DFT results

SnGe4Si in Imm2, P = 3 GPa by HSE12s => calculated band gap 0.69 eV